Crystal, Symmetry, System, Functional, Remark, Result
near-interfacial O vacancy in the HfO₂/GaAs(001) heterostructure (Ga-terminated substrate), -, "0.4 Å into the amorphous HfO2 from interface 2, the lower cation-terminated (001) face of GaAs against HfO2, at a site bonded to 2 Ga + 1 Hf", HSE06, one site in one model; a metastable level; a lower structure may be missing; this method missed its lab check, "E(+2/+1) − E_V, with E_V of GaAs 0.37 eV; energy from the +2/+1 defect transition level up to the GaAs CBM 0.87 eV; (+2/+1) charge transition level above the a-HfO₂ VBM 2.57 eV; E_C − E_t (+2/+1, a-HfO₂) 2.98 eV"
LiIr₃, Imm2, -, TASK, not checked against measurements, G/A (ballistic) across (001) 0.837 ×10¹⁵ S/m²; G/A (ballistic) across (100) 1.18 ×10¹⁵ S/m²; G/A (ballistic) across (010) 0.700 ×10¹⁵ S/m²; G/A (ballistic) across (110) 1.16 ×10¹⁵ S/m²; G/A (ballistic) across (101) 1.11 ×10¹⁵ S/m²; G/A (ballistic) across (011) 0.841 ×10¹⁵ S/m²
the gas-phase ion-pair formation e⁻ + ZrF(NMe2) → ZrF⁻ + NMe2⁺ (rearranged) + e⁻, -, -, r2SCAN-D4//ωB97X-D3(BJ), not checked against measurements; a ground state's spin is unsure, 0 K thermochemical limit for the reaction 8.99 eV
the aqueous cleavage of the Ge-N bond of GeF3-NH2 (a cluster model of the oxidised surface of a nitride of Ge) by HCl, -, "3 further explicit waters, etchant at 1 mol/L, its parts already together, associative path", ωB97M-V/SMD//B3LYP-D4, "this method missed its lab check; no saddle was found, so a constrained structure stands in for it", free energy of the Ge–Cl bond-forming transition state TS1 relative to the isolated reactants at 25 °C 31.1 kJ mol⁻¹
"N substituting for O, with H added, near the a-HfO₂/a-In₂O₃ interface", -, 5.5 Å into the amorphous In2O3 from interface 1, HISS, one site in one model; one charge is only metastable; the passivant doesn't stay bonded at the defect; a nearby site is lower; a lower state of another sort isn't counted; includes a wider rearrangement of the stack; an unsure charge correction; the same calculation in HSE06 missed its lab check, (+6/+5) charge transition level above the a-In₂O₃ VBM 4.30 eV
the reaction CH3OH* → CH2OH* + H* on Ru(10-15) precovered with 1.2 dmbd per nm², -, "1.69 nm² cell, dmbd: 2,3-dimethylbutadiene", optB88-vdW//rev-vdW-DF2, the same calculation in rev-vdW-DF2 missed its lab check on clean surfaces' barriers; any barrier to entering the layer is left out, transition-state energy relative to the gas-phase reactant -0.50 eV
Mo(110) (clean surface), -, "C atom (in C10H24N3W; bonded to N and 3 C; one of 2 alike) of reacted W(NtBu)2(NMe2)2 (split into C10H24N3W (on Mo) and C2H6N (on Mo)), coverage 0.65 per nm²", RPBE ΔSCF on r2SCAN+rVV10 geometries, "its lab check passed, but had no case like this; other products may be lower", "C 1s core-level binding energy (CLBE, Fermi-level reference, aligned to one measured peak) 286.11 eV"
NH2 adsorbed on bare GaP(110), -, "coverage 0.80 per nm², intact", RPBE-D3//r2SCAN+rVV10, the same calculation in r2SCAN+rVV10 missed its lab check, "electronic adsorption energy ΔE_ads, exothermic negative -1.60 eV"
gas-phase reaction GaMe2(CF3) → GaMe(CF3) + Me, -, -, a collision-limit estimate on r2SCAN-D4//PBE0-D3(BJ), not checked against measurements, "maximum possible log10 k∞ at 200 °C, k∞ in s⁻¹ -14.6; maximum possible log10 k∞ at 300 °C, k∞ in s⁻¹ -8.9; maximum possible log10 k∞ at 400 °C, k∞ in s⁻¹ -4.9"
single Au atom adsorbed at the B step edge (triangular microfacet) of Os(0001), -, -, transition-state theory on RPBE with r2SCAN+rVV10's prefactor, "the same calculation in r2SCAN+rVV10 missed its lab check on barriers; only a scale, as the barrier is under 3 kT", "intralayer hop rate per path on the terrace, 250 °C 8.4e+10 s⁻¹; intralayer hop rate per path on the terrace, 400 °C 1.5e+11 s⁻¹"
the reaction Ir(acac)(CO)2* → Ir(CO)2* + acac* on Ir(211) precovered with 7.7 CO per nm², -, "1.82 nm² cell, acac: acetylacetonate", harmonic transition-state theory on RPBE//rev-vdW-DF2, "may be too fast, as any rise to the separated fragments isn't counted", "log10 of the reactive sticking coefficient at 300 °C, neglecting site blocking by the layer -24.9"
cleavage of the Si-N bond in Si(NHSiH₃)F₂-NHSiH₃ (Si3N4 cluster model) by aqueous F⁻ in the presence of NH₄⁺, -, "3 further explicit waters, etchant at 1 mol/L, its parts already together, a second alternative to the lowest path found, associative path", ωB97M-V/C-PCM//B3LYP-D4, this method missed its lab check; ωB97M-V's Si-N barriers are far below those from measured etch rates, ΔG‡ at 25 °C (maximum rise in G from the reactants or any prior minimum) 59.6 kJ mol⁻¹
"AlN(10-10) fully covered with Al-NH₂ and N-H groups (one NH₂ per top Al, one H per top N)", -, "N atom (in C6H18N3Sn; bonded to 2 C and Sn; accepting an H bond from N) of the adsorbed product of the step N-H* + Sn(NMe2)4 → N-Sn(NMe2)3* + HNMe2, coverage 1.08 per nm²", r2SCAN+rVV10, the product may have lower forms, interatomic distance between bonded N and C atoms 1.46 Å; interatomic distance between bonded N and Sn atoms 2.11 Å; H···A distance as acceptor A in N–H···A 2.14 Å; height above the topmost non-hydrogen atom of the adsorbate-free surface 1.7 Å
H₂O₂-induced oxidation in water of the Si–Sn linkage in a SiH₂(OH)–SnH₃ cluster representing SiGeSn, -, "3 further explicit waters, etchant at 1 mol/L, multistep oxidation", DLPNO-CCSD(T)/CBS//B3LYP-D4 plus ωB97M-V/SMD solvation, this method missed its lab check, "Gibbs free energy of the first intermediate (adduct) relative to the separated reactants at 25 °C 89.5 kJ mol⁻¹; G_rel of intermediate 2 (adduct, 25 °C, reference: reactants at infinite separation) 43.5 kJ mol⁻¹; ΔG_TS3 (relative to separated reactants, Sn-O formation, Si-Sn cleavage, O-O cleavage, H transfer, T = 25 °C) 72.1 kJ mol⁻¹"
N on O's site with added H near the interface of amorphous Al2O3 on amorphous InGaZnO4, -, 0.2 Å into the amorphous InGaZnO4 from interface 1, r2SCAN, one site in one model; shallow levels aren't counted; the passivant doesn't stay bonded at the defect; includes a wider rearrangement of the stack; a more oxidized form may be more stable; its depth differs with its charge, stable charge state q at E_F = E_V (amorphous InGaZnO₄) 6 e; charge state of lowest formation energy at the conduction band minimum of amorphous InGaZnO₄ 0.00 e
amorphous In-Ga-Zn-O (In:Ga:Zn = 5:1:6), -, "O atom (bonded to 3 In and 1 Zn; 3.88 Å from the defect) at interstitial H (charge +1; as a hydroxyl; nearest metals Zn at 2.4 Å, In at 2.5 Å, In at 2.6 Å, In at 2.7 Å and In at 3.0 Å)", LAK on r2SCAN geometries, such values missed their lab check; a learned potential made the glass; the structure isn't a minimum in HSE06, ¹⁷O QCC (C_Q) -1.98 MHz
amorphous In-Zn oxide (In:Zn = 1:3), -, "O atom (bonded to 4 Zn; 1.87 Å from the defect) at an O vacancy (charge +2; the missing O was bonded to 4 Zn; nearest metals Zn at 1.5 Å, Zn at 1.9 Å, Zn at 2.8 Å, Zn at 2.9 Å and Zn at 3.0 Å)", r2SCAN, such values missed their lab check; a learned potential made the glass; includes a lasting rearrangement of the glass, ¹⁷O QCC (C_Q) -2.37 MHz; quadrupolar asymmetry parameter η_Q 0.18
amorphous indium-gallium oxide (1:5 In:Ga), -, "In atom (bonded to 6 O; 3.44 Å from the defect) at interstitial H (charge +1; as a hydroxyl; nearest metals Ga at 2.4 Å, Ga at 2.6 Å, Ga at 2.9 Å, Ga at 2.9 Å and In at 3.1 Å)", r2SCAN, "such values missed their lab check, which had only other elements; a learned potential made the glass; includes a lasting rearrangement of the glass", ¹¹⁵In quadrupolar coupling constant C_Q -153 MHz; quadrupolar asymmetry parameter η_Q 0.70
C adsorbed on Al-terminated Al₃Ti(110), -, "1.4 C atoms/nm², most stable site", BEEF-vdW on rescaled rev-vdW-DF2 geometries, the same calculation in rev-vdW-DF2 missed its lab check on pure metals, formation energy of adsorbed carbon from CH₄(g) with 2 H₂(g) as byproduct (negative means exothermic) 2.29 eV
c-In₂O₃, -, "Na on the In site (Na_In), C2-symmetric In site, charge -2, no free-carrier scattering, 1e20 defects/cm³", r2SCAN + T-matrix and Boltzmann transport, this method missed its lab check on dopants that give free carriers; the defect's scattering is probably a little low; the change in the bonds probably reaches beyond the atoms calculated, "κ_L (300 K, defect IFC perturbation only) 11.7 W/m-K"
single copper adatom on Ta(110) whose surface layer is a quarter Mn, -, -, PBEsol, the same calculation in r2SCAN+rVV10 missed its lab check on metal adatoms; the clean slab's structure differs between functionals; the added element's arrangement is assumed, adsorption energy relative to the free atom (negative = bound) -4.110 eV
diffusion of the pair of substitutional Ni and a vacancy on Si sites along the (114)[1-10] symmetric tilt grain boundary in C11b MoSi2, -, -, r2SCAN, "not checked against measurements; may be too low, as the bulk's cell is small", "migration barrier in the easiest direction minus the bulk's, plus the segregation energy -4.06 eV"
amorphous SiO₂/amorphous InGaZnO₄ heterostructure, -, "O atom (bonded to 2 Zn at 1.94 to 2.06 Å, 1 Ga at 1.97 Å and 1 In at 2.14 Å; 2.8 Å from the defect's centre; 3.4 Å into the amorphous InGaZnO4 from the interface) at an O vacancy with added N (charge -1; 0.9 Å into the amorphous InGaZnO4 from the interface) in a stack", r2SCAN ΔSCF on HSE06 geometries, atoms' shifts narrowly missed their lab check; one small model of the interface, ΔE_B(O 1s) relative to the same atom in the defect-free system -0.56 eV
gas-phase reaction Ga(CH₃)₃ + CH₃SH → Ga(CH₃S)(CH₃)₂ + CH₄, -, -, transition-state theory with Eckart tunneling on ωB97M-V//ωB97X-D3(BJ), this method missed its lab check on rates, decadic logarithm of the fraction of reactive collisions in the infinite-pressure limit at 100 °C -11.5; decadic logarithm of the fraction of reactive collisions in the infinite-pressure limit at 200 °C -10.2; decadic logarithm of the fraction of reactive collisions in the infinite-pressure limit at 300 °C -9.3; decadic logarithm of the fraction of reactive collisions in the infinite-pressure limit at 400 °C -8.6
B at the Si site with added H near the interface of a HfO₂/SiO₂ bilayer on Si₀.₇₅Ge₀.₂₅(001) strained to match Si, -, "7.3 Å into the Si0.75Ge0.25 from interface 1, the upper (001) face of Si0.75Ge0.25 against SiO2", HSE06, one site in one model, "spin-only total magnetic moment of the supercell, charge state -1 1 Bohr magnetons; largest Hirshfeld atomic magnetic moment, on Si, in charge state -1 0.33 Bohr magnetons"
monoclinic HfO₂, -, "Al–Cu complex (Al_Hf–Cuᵢ), charge +3, spin 1/2, about C1 symmetry, nucleus: Al with 6 O at 1.85 to 2.18 Å and 1 Cu at 2.53 Å, part of the defect, 2.96 Å from the atom with the most spin", PBEsol on HSE06 geometries, -, ²⁷Al C_Q 5.22 MHz; spin density integrated over the atom's Voronoi cell -0.002 electrons
α-Al₂O₃, R-3c, "Rh at an interstitial site (Rhᵢ), charge +1, spin 1, about S6 symmetry, nucleus: O with 4 Al at 1.88 to 2.09 Å and 1 Rh at 2.15 Å, 2.15 Å from the atom with the most spin, mean of 6 alike", HSE06, -, ¹⁷O isotropic hyperfine coupling constant -33.5 MHz; anisotropic part b of the ¹⁷O hyperfine interaction (A∥ = a_iso + 2b) -7.69 MHz; oxygen-17 quadrupole coupling constant (QCC) 1.77 MHz; electric field gradient asymmetry parameter 0.35; spin density integrated over the atom's Voronoi cell 0.082 electrons; s-orbital spin population in the atom's PAW sphere 0.008 electrons
"hexagonal WS₂ (2H, P63/mmc) with 6.25% Cl occupancy of the S site (2.3×10²¹ Cl atoms/cm³)", -, "bulk layered crystal, periodic array of neutral dopants, at the undoped r2SCAN+rVV10 lattice, site symmetry 3m, no spin-orbit coupling", TASK on r2SCAN+rVV10 geometries, "not checked against measurements; another form is close in energy, and other methods may prefer it; its carriers are neither clearly free nor bound", conduction valley energy at k = K + 0.25(H − K) relative to the CBM in the undoped host 0.022 eV
amorphous In-Ga-Zn-O (In:Ga:Zn = 2:1:3), -, "In atom (bonded to 5 O at 2.09 to 2.22 Å), defect-free, quenched sample 6", r2SCAN with semicore states, "such values missed their lab check, which had only other elements; a learned potential made the glass; the sign means little, as η is near 1", ¹¹⁵In quadrupolar coupling constant C_Q 253 MHz
amorphous Hf₀.₅Zr₀.₅O₂/amorphous SiO₂ heterostructure, -, Zr atom (bonded to 5 O at 1.97 to 2.81 Å; 3.9 Å from the defect's centre; 2.3 Å into the amorphous Hf0.5Zr0.5O2 from the interface) at an O vacancy (charge -2; 5.6 Å into the amorphous Hf0.5Zr0.5O2 from the interface) in a stack, r2SCAN ΔSCF on HSE06 geometries, atoms' shifts narrowly missed their lab check; one small model of the interface; includes a wider rearrangement of the stack, core-level shift (CLS) of Zr 3d from its mean binding energy inside the pristine (defect-free) amorphous Hf₀.₅Zr₀.₅O₂ -2.10 eV
fluorine-terminated germanium (110) with one Ge-F bond per top-layer atom, -, "etch step (*Ge)(*GeF)GeF2 + HF(g) → (*GeF)GeF3 + *GeH (HF breaking the Ge-Ge back bond; once the site has reacted with 1 F2), 1.36 nm² cell", HSE06-D3(BJ)//r2SCAN+rVV10, r2SCAN+rVV10 missed its lab check on barriers, activation barrier relative to the adsorbed reactants 1.32 eV; transition-state energy relative to the separated reactants 0.99 eV; activation energy of the reverse reaction 1.20 eV
amorphous In-Ga-Zn-O (In:Ga:Zn = 2:3:1), -, "O atom (bonded to 2 Ga and 1 Zn; 3.33 Å from the defect) at interstitial H (charge +1; as a hydroxyl; nearest metals Ga at 2.5 Å, Ga at 2.6 Å, Ga at 2.6 Å, Zn at 2.7 Å and In at 2.8 Å)", r2SCAN, such values missed their lab check; a learned potential made the glass, ¹⁷O QCC (C_Q) 6.16 MHz; quadrupolar asymmetry parameter η_Q 0.26